formula	symmetry	case	method	remark	result
RbHgF2Br	P2_1/m	-	r²SCAN	doubtful	hole eff. mass (directional harmonic avg.) 6.538 m_e
C3NH5Br	P-1	sheet, 2 layers	DFT-LDA	-	hole eff. mass (directional harmonic avg.) 5.767 m_e
Mg3CdSe4	P-43m	-	vdW-DF3-opt1	-	hole eff. mass (directional harmonic avg.) 0.426 m_e
4H-AgI	P63mc	sheet, 3 layers	r²SCAN	-	hole eff. mass (directional harmonic avg.) 0.535 m_e
Li2BrI	Cm	-	WC	doubtful	hole eff. mass (directional harmonic avg.) 1.223 m_e
TaPtAl	F-43m	-	GGA-PBEsol	-	hole eff. mass (directional harmonic avg.) 0.203 m_e; G_H 83.89 GPa; E_VRH 219.2 GPa; stiffness matrix element C11 274.1 GPa; stiffness matrix element C12 146.2 GPa
LiCrBr4	P2/m	2D sheet, N = 2 layers	HSE	-	hole eff. mass (directional harmonic avg.) 0.858 m_e; highest spin moment of any atom 3.031 μ_B
RbLiH2Br4	I222	-	AM05	-	hole eff. mass (directional harmonic avg.) 1.402 m_e
Al4Te3S3	Cm	-	GGA-PBEsol	doubtful	hole eff. mass (directional harmonic avg.) 0.894 m_e
Tl2HgSe2	Pbam	-	GLLB-SC	-	hole eff. mass (directional harmonic avg.) 1.440 m_e
SrAlInGe2O8	P3	-	HLE17	doubtful	hole eff. mass (directional harmonic avg.) 8.766 m_e
Hf2Sn2PtSe10	Cm	-	rev-vdW-DF2	-	hole eff. mass (directional harmonic avg.) 0.423 m_e
Sr4BiTe2Br	I4/mmm	-	r²SCAN	-	hole eff. mass (directional harmonic avg.) 0.457 m_e
AlPS4	C2/m	sheet, 2 layers	r2SCAN+D4	-	hole eff. mass (directional harmonic avg.) 1.073 m_e
In4HfSn2O12	P1	-	r²SCAN	doubtful	hole eff. mass (directional harmonic avg.) 3.667 m_e
Be3HgTeS3	R3m	-	DFT-LDA	-	hole eff. mass (directional harmonic avg.) 0.311 m_e